DFT results

At the HSE06+D3(BJ) level, In3GaSe3S (Cm) (at 2 GPa) shows a lowest optical phonon frequency at Γ (imaginary shown as negative) of 45.70 cm^-1.
According to PET-MAD-S 1.6+D3(BJ) (machine-learned potential), rhombohedral S2 Sb2 Se1 (R-3m) ((0001) biaxial strain, ε = -0.75%) has a lowest optical phonon frequency at Γ (imaginary shown as negative) of 56.06 cm^-1.
At the PBEsol level, GaIn3As4 (P-3m1) (+1.5% shear strain between [1-100] and [0001]) shows a lowest optical phonon frequency at Γ (imaginary shown as negative) of 41.66 cm^-1.
At the r2SCAN+D3(BJ) level, monoclinic ordered Zr0.5Ti0.5Te2 (C2/m) (at p = 2 GPa) shows a lowest optical phonon frequency at Γ (imaginary shown as negative) of 70.06 cm^-1.
According to PBEsol, monoclinic C1 N2 Ta1 W2 (C2) (at p = 5 GPa) has a lowest optical phonon frequency at Γ (imaginary shown as negative) of 193.6 cm^-1.
At the PBEsol level, 3R beta-CuCNS (R3m) shows a lowest optical phonon frequency at Γ (imaginary shown as negative) of 129.3 cm^-1, a mean electronic dielectric constant ε∞ of 4.996, a static refractive index n(0) averaged over directions of 2.235 and a refractive index difference ne − no of 0.581.
At the PET-OMAD-S (machine-learned potential) level, tetragonal Pb1 Se2 Sr1 (P4/mmm) shows a lowest optical phonon frequency at Γ (imaginary shown as negative) of 34.93 cm^-1.
According to CHGNet 0.3.0 (machine-learned potential), Ti3MoCuNi (I4/mmm) has a lowest optical phonon frequency at Γ (imaginary shown as negative) of 36.80 cm^-1.
At the SevenNet-0 (machine-learned potential) level, orthorhombic Pt1 V5 (Cmmm) (lattice parameters set to V5Ni values) shows a lowest optical phonon frequency at Γ (imaginary shown as negative) of 39.34 cm^-1.
According to PBEsol, cristobalite-like germanium diselenide (I-42d) has a lowest optical phonon frequency at Γ (imaginary shown as negative) of 47.13 cm^-1, an average lattice thermal conductivity at room temperature of 1.947 W/m-K, a lattice contribution to the thermal conductivity normal to the c axis at room temperature of 1.630 W/m-K, a c-axis lattice thermal conductivity at room temperature of 2.582 W/m-K and an average κL at room temperature (isotopically pure) of 1.991 W/m-K.
According to r²SCAN, rhombohedral ordered In0.75Ga0.25As0.75P0.25 (R3m) has a lowest optical phonon frequency at Γ (imaginary shown as negative) of 38.38 cm^-1, an average lattice thermal conductivity at room temperature of 14.76 W/m-K, a lattice contribution to the thermal conductivity normal to the c axis at room temperature of 15.10 W/m-K and an average κL at room temperature (isotopically pure) of 14.81 W/m-K.
According to PBEsol, monoclinic C1 Ge2 Si4 Sn1 (Cm) ((001) biaxial strain, ε = -1.5%) has a lowest optical phonon frequency at Γ (imaginary shown as negative) of 51.01 cm^-1.
According to EAM (force field), Pt3Pd5 (R-3m) has a lowest optical phonon frequency at Γ (imaginary shown as negative) of 78.68 cm^-1.
At the PBEsol level, In4GaAs4Sb (I-4m2) (-0.75% biaxial strain in the (001) plane) shows a lowest optical phonon frequency at Γ (imaginary shown as negative) of 32.64 cm^-1.
At the HSE06 level, cubic Laves phase NbCr2 ((001) biaxial strain, ε = +1%) shows a lowest optical phonon frequency at Γ (imaginary shown as negative) of 197.2 cm^-1.
At the PBEsol level, chalcopyrite MgSiAs2 (I-42d) (-2% biaxial strain in the (110) plane) shows a lowest optical phonon frequency at Γ (imaginary shown as negative) of 65.65 cm^-1, an average lattice thermal conductivity at room temperature of 8.985 W/m-K, a lattice contribution to the thermal conductivity normal to the c axis at room temperature of 9.345 W/m-K, a c-axis lattice thermal conductivity at room temperature of 8.264 W/m-K and an average κL at room temperature (isotopically pure) of 9.073 W/m-K.
According to SevenNet-0 (machine-learned potential), tetragonal Bi1 F5 Na2 O1 (I4mm) has a lowest optical phonon frequency at Γ (imaginary shown as negative) of -105.5 cm^-1.
At the AM05 level, beta-diniobium carbide shows a lowest optical phonon frequency at Γ (imaginary shown as negative) of 145.0 cm^-1.
According to PET-OMat-S (machine-learned potential), orthorhombic tungsten phosphide ((010) biaxial strain, ε = -1%) has a lowest optical phonon frequency at Γ (imaginary shown as negative) of 116.4 cm^-1.
According to Stillinger-Weber (force field), tetragonal ordered CdS0.6Se0.4 (I-4m2) has a lowest optical phonon frequency at Γ (imaginary shown as negative) of 62.07 cm^-1.
According to vdW-DF2, K2MgGeTe4 (I-42m) has a lowest optical phonon frequency at Γ (imaginary shown as negative) of 52.55 cm^-1.
At the r²SCAN level, orthorhombic Ga5 N2 P3 (Imm2) shows a lowest optical phonon frequency at Γ (imaginary shown as negative) of 90.93 cm^-1.
At the LDA level, CsI2 (C2/m) shows a lowest optical phonon frequency at Γ (imaginary shown as negative) of 16.69 cm^-1.
According to MACE-MPA-0 (machine-learned potential), orthorhombic ordered Ba0.5Ca0.5IrGe3 (Amm2) (at p = 12 GPa) has a lowest optical phonon frequency at Γ (imaginary shown as negative) of 80.58 cm^-1.
According to HSE06, tetragonal Ge1 Te1 Ti1 (P4/nmm) (lattice parameters set to HfGeTe values) has a lowest optical phonon frequency at Γ (imaginary shown as negative) of 77.13 cm^-1.
At the PET-OMAD-S (machine-learned potential) level, tetragonal Ca1 Li4 N2 (I41/amd) shows a lowest optical phonon frequency at Γ (imaginary shown as negative) of 99.36 cm^-1, an average lattice thermal conductivity at room temperature of 6.037 W/m-K, a lattice contribution to the thermal conductivity normal to the c axis at room temperature of 7.422 W/m-K, a c-axis lattice thermal conductivity at room temperature of 3.266 W/m-K and an average κL at room temperature (isotopically pure) of 6.173 W/m-K.
At the MACE-MPA-0 (machine-learned potential) level, monoclinic Ge1 Si5 (C2/m) shows a lowest optical phonon frequency at Γ (imaginary shown as negative) of 92.23 cm^-1.
At the rVV10 level, hexagonal Hg1 P2 (P63/mmc) (at p = 4 GPa) shows a lowest optical phonon frequency at Γ (imaginary shown as negative) of 21.14 cm^-1.
According to PBEsol, Hf3Rh (Fm-3m) has a lowest optical phonon frequency at Γ (imaginary shown as negative) of 114.6 cm^-1 and an electron MFP at room temperature of 2.081 nm.
At the PBEsol level, monoclinic Ca2 F1 N2 (C2/c) ((001) biaxial strain, ε = -2%) shows a lowest optical phonon frequency at Γ (imaginary shown as negative) of 141.0 cm^-1.
When Al2O3 (alumina) is measured, the thermal conductivity is 35 W/(m K). When Al2O3 (corundum, R-3c) is measured, the thermal conductivity is 0.3 W/(cm K) (in the basal plane, 298 K). When Al2O3 (α (sapphire), R-3c) is measured, the thermal conductivity is 35 W/(m K) (single crystal, along c). At the r²SCAN level, hexagonal aluminum oxide (P63/mmc) shows a lowest optical phonon frequency at Γ (imaginary shown as negative) of 149.4 cm^-1, an average lattice thermal conductivity at room temperature of 16.45 W/m-K, a lattice contribution to the thermal conductivity normal to the c axis at room temperature of 16.11 W/m-K, a c-axis lattice thermal conductivity at room temperature of 17.14 W/m-K and an average κL at room temperature (isotopically pure) of 16.46 W/m-K.
According to MACE-MPA-0 (machine-learned potential), Sr2Bi2O7 (Imma) (-1% biaxial strain in the (010) plane) has a lowest optical phonon frequency at Γ (imaginary shown as negative) of 52.45 cm^-1.